DFT results

## NiAl in P3m1, (11-20) surface, 4.1 Å film
PBEsol results
⟨d_NN⟩: 2.363 Å
film thickness measured between the outermost atomic centers: 2.945 Å
minimum interatomic distance: 2.302 Å

## PtSSe in P-3m1, sheet, 3 layers
r2SCAN+D3(BJ) results
⟨d_NN⟩: 2.438 Å
geometric thickness (center to center of the outermost atoms): 13.14 Å
average interlayer spacing: 5.291 Å

## monoclinic Cu2S3SiTeZn (010) in Cm, 7.5 Å thick film
HSE06 results
⟨d_NN⟩: 2.224 Å
film thickness measured between the outermost atomic centers: 7.571 Å
minimum interatomic distance: 2.059 Å

## orthorhombic VW (100) in Cmmm, 13.8 Å thick film
PBEsol results
⟨d_NN⟩: 2.583 Å
film thickness measured between the outermost atomic centers: 12.02 Å
minimum interatomic distance: 2.537 Å

## rhombohedral SeSiY2 (11-20) in R-3m, 6.1 Å thick film
r2SCAN results
⟨d_NN⟩: 2.843 Å
film thickness measured between the outermost atomic centers: 4.378 Å
minimum interatomic distance: 2.765 Å

## trigonal I6KMnSb (11-20) in P312, 11.3 Å thick film
HSE06 results
⟨d_NN⟩: 2.888 Å
film thickness measured between the outermost atomic centers: 11.67 Å
minimum interatomic distance: 2.676 Å

## rhombohedral Au3In3Sb (11-20) in R-3, 8.3 Å thick film
r2SCAN results
⟨d_NN⟩: 2.748 Å
film thickness measured between the outermost atomic centers: 6.460 Å
minimum interatomic distance: 2.703 Å

## Ge3O4 in Pbam, (010) surface, 12.5 Å film
HSE06 results
⟨d_NN⟩: 1.904 Å
film thickness measured between the outermost atomic centers: 11.06 Å
minimum interatomic distance: 1.797 Å

## tetragonal CoHfRuSc (110) in P4mm, 8.9 Å thick film
PBEsol results
⟨d_NN⟩: 2.601 Å
film thickness measured between the outermost atomic centers: 6.805 Å
minimum interatomic distance: 2.496 Å

## orthorhombic Ni3Sn (001) in Pmmn, 9.0 Å thick film
r2SCAN results
⟨d_NN⟩: 2.496 Å
film thickness measured between the outermost atomic centers: 7.539 Å
minimum interatomic distance: 2.399 Å

## trigonal AlCu6Y2 (10-10) in P-3m1, 13.9 Å thick film
r2SCAN results
⟨d_NN⟩: 2.530 Å
film thickness measured between the outermost atomic centers: 12.40 Å
minimum interatomic distance: 2.368 Å

## Ag6AuZn2, (110) surface slab, around 11 Å in thickness, indices relative to the ordered structure's axes, outermost Ag exchanged for Pd
PBEsol results
⟨d_NN⟩: 2.609 Å
geometric thickness (center to center of the outermost atoms): 10.36 Å
distance from a substituted site to the nearest host atom in the film: 2.460 Å

## half-Heusler BiGdPd (110), 4.7 Å thick film
PBEsol results
⟨d_NN⟩: 2.698 Å
film thickness measured between the outermost atomic centers: 2.614 Å
minimum interatomic distance: 2.620 Å

## hexagonal GaGe2Hf3Ir3 (10-10) in P-62m, 16.9 Å thick film
r2SCAN results
⟨d_NN⟩: 2.595 Å
film thickness measured between the outermost atomic centers: 15.77 Å
minimum interatomic distance: 2.467 Å

## Mg2Pb2SnS5 in R3m, (11-20) surface, 7.9 Å film
HSE06 results
⟨d_NN⟩: 2.529 Å
film thickness measured between the outermost atomic centers: 7.216 Å
minimum interatomic distance: 2.436 Å

## ORb2, (10-10) surface slab, t ≈ 14 Å, outermost Rb atoms replaced with Cs
PBEsol results
⟨d_NN⟩: 2.689 Å
geometric thickness (center to center of the outermost atoms): 13.66 Å
distance from a substituted site to the nearest host atom in the film: 2.671 Å

## hexagonal CoGa3Zr2 (10-10) in P63/mmc, 13.5 Å thick film
r2SCAN results
⟨d_NN⟩: 2.660 Å
film thickness measured between the outermost atomic centers: 12.33 Å
minimum interatomic distance: 2.499 Å

## monoclinic S2Sb6Te7 (110) in C2/m, 8.2 Å thick film
HSE06 results
⟨d_NN⟩: 2.689 Å
film thickness measured between the outermost atomic centers: 7.209 Å
minimum interatomic distance: 2.440 Å

## orthorhombic FeGaGe (010) in Fddd, 4.3 Å thick film
r2SCAN results
⟨d_NN⟩: 2.426 Å
film thickness measured between the outermost atomic centers: 3.054 Å
minimum interatomic distance: 2.346 Å

## tetragonal AgIn5Sb (100) in I4mm, 6.6 Å thick film
PBEsol results
remark: doubtful: the cells may differ in a second way, such as a distortion that only some of them made, so their differences needn't come from the stated change
⟨d_NN⟩: 2.935 Å
film thickness measured between the outermost atomic centers: 6.841 Å
minimum interatomic distance: 2.774 Å

## tetragonal AuIrTi4 (110) in P4/mmm, 8.6 Å thick film
r2SCAN results
⟨d_NN⟩: 2.668 Å
film thickness measured between the outermost atomic centers: 6.526 Å
minimum interatomic distance: 2.567 Å

## Ag2HgGeS2Se2 in Fmm2, (110) surface, 11.5 Å film
HSE06 results
⟨d_NN⟩: 2.355 Å
film thickness measured between the outermost atomic centers: 12.29 Å
minimum interatomic distance: 2.162 Å

## tetragonal In4Pd5Zr (101) in P4/mmm, 9.8 Å thick film
PBEsol results
⟨d_NN⟩: 2.738 Å
film thickness measured between the outermost atomic centers: 8.899 Å
minimum interatomic distance: 2.670 Å

## monoclinic CrTiV4 (010) in C2/m, 6.2 Å thick film
r2SCAN results
⟨d_NN⟩: 2.460 Å
film thickness measured between the outermost atomic centers: 4.113 Å
minimum interatomic distance: 2.391 Å

## Ir2Ni5Ga in Fmmm, (110) surface, 8.3 Å film
PBEsol results
⟨d_NN⟩: 2.501 Å
film thickness measured between the outermost atomic centers: 6.504 Å
minimum interatomic distance: 2.482 Å

## orthorhombic LaS2 (100) in Pnma, 8.0 Å thick film
HSE06 results
⟨d_NN⟩: 2.606 Å
film thickness measured between the outermost atomic centers: 6.500 Å
minimum interatomic distance: 2.047 Å

## rhombohedral AuBi2Sb (10-10) in R-3m, 7.4 Å thick film
r2SCAN results
⟨d_NN⟩: 2.853 Å
film thickness measured between the outermost atomic centers: 6.609 Å
minimum interatomic distance: 2.783 Å

## Al2Ge2La, (11-20) surface slab, t ≈ 8 Å, outermost La atoms replaced with Y
PBEsol results
⟨d_NN⟩: 2.628 Å
geometric thickness (center to center of the outermost atoms): 6.752 Å
distance from a substituted site to the nearest host atom in the film: 2.849 Å

## TaV2N in C2/m, (010) surface, 8.7 Å film
r2SCAN results
⟨d_NN⟩: 2.009 Å
film thickness measured between the outermost atomic centers: 6.751 Å
minimum interatomic distance: 1.944 Å

## PtPdSi in Amm2, (010) surface, 3.7 Å film
r2SCAN results
⟨d_NN⟩: 2.339 Å
film thickness measured between the outermost atomic centers: 2.843 Å
minimum interatomic distance: 2.301 Å

## trigonal N4Nb2TaV (11-20) in P3m1, 5.8 Å thick film
PBEsol results
⟨d_NN⟩: 2.043 Å
film thickness measured between the outermost atomic centers: 4.246 Å
minimum interatomic distance: 1.904 Å

## rhombohedral CoFe6 (0001) in R-3m, 11.3 Å thick film
PBEsol results
⟨d_NN⟩: 2.360 Å
film thickness measured between the outermost atomic centers: 10.25 Å
minimum interatomic distance: 2.313 Å